PET-OMAD-S (machine-learned potential) gives Y2Se2Te [Immm] a Hill shear modulus of 23.38 GPa, a modulus of elasticity (Hill average) of 58.88 GPa, a Poisson's ratio (Voigt–Reuss–Hill average) of 0.259, a longitudinal wave speed c_L in a polycrystal of 3.788 km/s, a shear sound speed (polycrystalline) of 2.160 km/s and a Debye temperature derived from elastic moduli of 228.2 K. GGA-PBEsol predicts that β-BaHfP2O8 has a Hill shear modulus of 42.42 GPa, a modulus of elasticity (Hill average) of 106.1 GPa, a C11 of 169.7 GPa, a C12 of 77.73 GPa and a C13 of 30.71 GPa. PET-OMat-S (machine-learned potential) gives Ga3AlN3Sb [R3m] (remark: doubtful: the cell is unstable against strain in DFT) a Hill shear modulus of 34.20 GPa, a modulus of elasticity (Hill average) of 91.00 GPa, a C11 of 202.9 GPa, a C12 of 81.47 GPa, a C13 of 27.07 GPa and a C33 of 151.6 GPa. PET-OMAD-S (machine-learned potential) predicts that Hf2NbZn [P4/mmm] has a Hill shear modulus of 20.58 GPa, a modulus of elasticity (Hill average) of 58.09 GPa, a C11 of 121.9 GPa, a C12 of 120.8 GPa, a C13 of 94.02 GPa and a C33 of 123.1 GPa. rVV10 predicts that BaOCl [C2/m] has a Hill shear modulus of 14.04 GPa, a modulus of elasticity (Hill average) of 37.39 GPa and a Poisson's ratio (Voigt–Reuss–Hill average) of 0.331. PET-OMAD-S (machine-learned potential) gives CaCu2Al [R-3m] a Hill shear modulus of 30.03 GPa, a modulus of elasticity (Hill average) of 76.18 GPa, a C11 of 150.2 GPa, a C12 of 48.79 GPa, a C13 of 16.57 GPa and a C33 of 72.67 GPa. r²SCAN+rVV10 predicts that ordered CaGe2As1.5P0.5 [Pm] has a Hill shear modulus of 45.56 GPa, a modulus of elasticity (Hill average) of 108.0 GPa, a maximum zone-centre vibrational frequency of the computational cell of 280.8 cm^-1, an excess enthalpy over a mechanical mixture of R-3m CaGe2P2 and R-3m CaGe2As2 of 2.861 meV atom⁻¹ and a Poisson's ratio (Voigt–Reuss–Hill average) of 0.185. PET-OMat-S (machine-learned potential) predicts that BaEu3Zn2 [P4mm] has a Hill shear modulus of 14.73 GPa, a modulus of elasticity (Hill average) of 35.11 GPa, a C11 of 40.25 GPa, a C12 of 10.21 GPa, a C13 of 9.99 GPa and a C33 of 31.18 GPa. GGA-PBEsol gives BaSnHgO2Cl2 [Cm] a Hill shear modulus of 14.81 GPa, a modulus of elasticity (Hill average) of 38.65 GPa, a Poisson's ratio (Voigt–Reuss–Hill average) of 0.304, a longitudinal wave speed c_L in a polycrystal of 2.977 km/s and a shear sound speed (polycrystalline) of 1.578 km/s. PET-MAD-S 1.6 (machine-learned potential) gives Ba3Hf2TiP6 [C2/m] a Hill shear modulus of 50.32 GPa, a modulus of elasticity (Hill average) of 123.3 GPa, a maximum zone-centre vibrational frequency of the computational cell of 334.2 cm^-1, an excess enthalpy over a mechanical mixture of R-3m BaTiP2 and R-3m BaHfP2 of 3.890 meV atom⁻¹, a Poisson's ratio (Voigt–Reuss–Hill average) of 0.225 and a longitudinal wave speed c_L in a polycrystal of 4.951 km/s. PET-OMAD-S (machine-learned potential) predicts that TlAlNP [Pmc21] has a Hill shear modulus of 39.99 GPa, a modulus of elasticity (Hill average) of 105.0 GPa, a Poisson's ratio (Voigt–Reuss–Hill average) of 0.312, a longitudinal wave speed c_L in a polycrystal of 4.800 km/s, a shear sound speed (polycrystalline) of 2.507 km/s and a Debye temperature derived from elastic moduli of 318.4 K. BEEF-vdW gives LaNaOTe [P4/nmm] a Hill shear modulus of 27.49 GPa, a modulus of elasticity (Hill average) of 69.54 GPa, a C11 of 95.95 GPa, a C12 of 30.12 GPa and a C13 of 29.94 GPa. PET-OMat-S (machine-learned potential) gives NbGa [Cmcm] a Hill shear modulus of 67.58 GPa, a modulus of elasticity (Hill average) of 175.8 GPa, a Poisson's ratio (Voigt–Reuss–Hill average) of 0.301, a longitudinal wave speed c_L in a polycrystal of 5.440 km/s, a shear sound speed (polycrystalline) of 2.902 km/s and a Debye temperature derived from elastic moduli of 376.7 K. EAM (force field) gives AgPtCu [P4/nmm] (remark: doubtful: it relaxed to a cell whose proportions differ from the given one's by over 8%) a Hill shear modulus of 46.65 GPa, a modulus of elasticity (Hill average) of 126.1 GPa, a C11 of 248.8 GPa, a C12 of 93.75 GPa, a C13 of 116.8 GPa and a C33 of 153.6 GPa. PET-OMat-S (machine-learned potential) gives AgInSn [Ima2] a Hill shear modulus of 18.06 GPa, a modulus of elasticity (Hill average) of 48.34 GPa, a maximum zone-centre vibrational frequency of the computational cell of 147.5 cm^-1, an excess enthalpy over a mechanical mixture of I4/mcm AgIn2 and I4/mcm AgSn2 of -13.73 meV atom⁻¹, a Poisson's ratio (Voigt–Reuss–Hill average) of 0.339 and a longitudinal wave speed c_L in a polycrystal of 3.051 km/s. GAM predicts that Al2SnTe [I-42d] has a Hill shear modulus of 22.52 GPa, a modulus of elasticity (Hill average) of 55.91 GPa, a C11 of 57.18 GPa, a C12 of 26.44 GPa and a C13 of 24.48 GPa. MACE-MPA-0 (machine-learned potential) gives Ca2Ga3 [Immm] a Hill shear modulus of 27.04 GPa, a modulus of elasticity (Hill average) of 65.64 GPa, a Poisson's ratio (Voigt–Reuss–Hill average) of 0.214, a longitudinal wave speed c_L in a polycrystal of 4.252 km/s, a shear sound speed (polycrystalline) of 2.566 km/s and a Debye temperature derived from elastic moduli of 295.3 K. PET-OMat-S (machine-learned potential) predicts that Cr5Pt [Cmmm] has a Hill shear modulus of 85.22 GPa, a modulus of elasticity (Hill average) of 198.7 GPa, a Poisson's ratio (Voigt–Reuss–Hill average) of 0.166, a longitudinal wave speed c_L in a polycrystal of 4.666 km/s, a shear sound speed (polycrystalline) of 2.954 km/s and a Debye temperature derived from elastic moduli of 412.6 K. MACE-MPA-0 (machine-learned potential) gives Sc2ZrAlN [P4/mmm] a Hill shear modulus of 78.83 GPa, a modulus of elasticity (Hill average) of 191.1 GPa, a C11 of 197.2 GPa, a C12 of 66.35 GPa, a C13 of 62.31 GPa and a C33 of 220.0 GPa. GGA-PBEsol predicts that ordered Ba0.5Sr0.5ZnSi0.75Ge0.25 [I4mm] has a Hill shear modulus of 29.47 GPa, a modulus of elasticity (Hill average) of 71.55 GPa, a C11 of 98.08 GPa, a C12 of 9.31 GPa, a C13 of 27.30 GPa and a C33 of 56.32 GPa. PET-OMAD-S (machine-learned potential) gives MgSnPAs [I212121] a Hill shear modulus of 22.71 GPa, a modulus of elasticity (Hill average) of 59.56 GPa, a Poisson's ratio (Voigt–Reuss–Hill average) of 0.311, a longitudinal wave speed c_L in a polycrystal of 4.577 km/s, a shear sound speed (polycrystalline) of 2.396 km/s and a Debye temperature derived from elastic moduli of 268.9 K. HSE gives SrCo3AlGa [P63/mmc] (remark: doubtful) a Hill shear modulus of 44.06 GPa, a modulus of elasticity (Hill average) of 109.9 GPa, a maximum zone-centre vibrational frequency of the computational cell of 340.8 cm^-1, an excess enthalpy over a mechanical mixture of P6/mmm SrCo3Ga2 and P6/mmm SrCo3Al2 of 2.761 meV atom⁻¹, a Poisson's ratio (Voigt–Reuss–Hill average) of 0.247 and a longitudinal wave speed c_L in a polycrystal of 4.833 km/s. PET-MAD-S 1.6 (machine-learned potential) predicts that Ba2CaAu [P4/mmm] has a Hill shear modulus of 12.36 GPa, a modulus of elasticity (Hill average) of 30.73 GPa, a C11 of 42.93 GPa, a C12 of 7.01 GPa, a C13 of 11.93 GPa and a C33 of 32.38 GPa. MACE-MPA-0 (machine-learned potential) predicts that Ir3Zn [P4/mmm] has a Hill shear modulus of 116.3 GPa, a modulus of elasticity (Hill average) of 304.9 GPa, a C11 of 531.3 GPa, a C12 of 153.9 GPa, a C13 of 201.8 GPa and a C33 of 301.3 GPa. PET-MAD-S 1.6 (machine-learned potential) gives KTlH2I4 [I422] a Hill shear modulus of 6.17 GPa, a modulus of elasticity (Hill average) of 15.93 GPa, a C11 of 24.96 GPa, a C12 of 12.64 GPa, a C13 of 7.84 GPa and a C33 of 14.28 GPa. GGA-PBEsol gives ordered In0.5Ga1.5NAs [P3m1] a Hill shear modulus of 31.68 GPa, a modulus of elasticity (Hill average) of 84.73 GPa, a C11 of 122.3 GPa, a C12 of 57.07 GPa, a C13 of 64.91 GPa and a C33 of 177.0 GPa. PET-OMAD-S (machine-learned potential) predicts that InAl3N3P [Pm] has a Hill shear modulus of 61.82 GPa, a modulus of elasticity (Hill average) of 161.0 GPa, a Poisson's ratio (Voigt–Reuss–Hill average) of 0.302, an empirical Vickers hardness estimate of 9.334 GPa, a longitudinal wave speed c_L in a polycrystal of 7.323 km/s and a shear sound speed (polycrystalline) of 3.899 km/s. GGA-PBEsol predicts that ordered InTe0.5S2.5 [P1] has a Hill shear modulus of 9.81 GPa, a modulus of elasticity (Hill average) of 25.12 GPa, a Poisson's ratio (Voigt–Reuss–Hill average) of 0.281, a longitudinal wave speed c_L in a polycrystal of 2.878 km/s, a shear sound speed (polycrystalline) of 1.589 km/s and a Debye temperature derived from elastic moduli of 174.3 K. GGA-PBEsol predicts that ordered BeZn1.5Cd0.5Se2Te [P1] has a Hill shear modulus of 28.86 GPa, a modulus of elasticity (Hill average) of 74.64 GPa, a Poisson's ratio (Voigt–Reuss–Hill average) of 0.293, a longitudinal wave speed c_L in a polycrystal of 4.269 km/s and a shear sound speed (polycrystalline) of 2.309 km/s. MACE-MPA-0+D3(BJ) (machine-learned potential) gives ordered ScSi0.5Ge0.5Te3 [R3] a Hill shear modulus of 18.38 GPa, a modulus of elasticity (Hill average) of 45.46 GPa, a C11 of 72.45 GPa, a C12 of 19.00 GPa, a C13 of 10.73 GPa and a C33 of 43.33 GPa. MACE-MPA-0 (machine-learned potential) gives Pt4AgTi3Cu2 [Pmmm] a Hill shear modulus of 47.91 GPa, a modulus of elasticity (Hill average) of 130.8 GPa, a maximum zone-centre vibrational frequency of the computational cell of 245.7 cm^-1, a Poisson's ratio (Voigt–Reuss–Hill average) of 0.365, a longitudinal wave speed c_L in a polycrystal of 4.222 km/s and a shear sound speed (polycrystalline) of 1.948 km/s. PET-OMat-S (machine-learned potential) gives AlGa3Sb3P [R3m] a Hill shear modulus of 30.81 GPa, a modulus of elasticity (Hill average) of 76.82 GPa, a maximum zone-centre vibrational frequency of the computational cell of 355.9 cm^-1, an excess enthalpy over a mechanical mixture of P-43m Ga4Sb3P and P-43m Al4Sb3P of 0.860 meV atom⁻¹, a Poisson's ratio (Voigt–Reuss–Hill average) of 0.247 and an empirical Vickers hardness estimate of 4.652 GPa.